Simulation summary

We ran AM05 on the (111) surface of C (Fd-3m) (18.5 Å film, hydrogen-capped) (remark: doubtful) and found that its computed band gap is 4.0 eV. Experimentally, bulk C (diamond, Fd-3m) has a band gap of 5.5 eV (300 K).
We ran LDA on a neutral Te vacancy (next to 2 Bi and 1 Sb) in a sheet of Bi2Sb2SeTe5 (20-atom cell, from the pure elements) (remark: doubtful: it includes the strain energy of another functional's geometry) and found that its defect formation energy is 1.2 eV.